First-principles data

Within HSE06+rVV10 on r2SCAN+rVV10 geometries, single V atom on free-standing ML 1T-PtS2 with a top-bottom S vacancy pair at the shortest possible separation (remark: not checked against measurements; may not be converged; the empty opening is metastable; a trap on the path costs more to leave) is found to have a barrier to pass through the sheet from where it lands of 0.47 eV.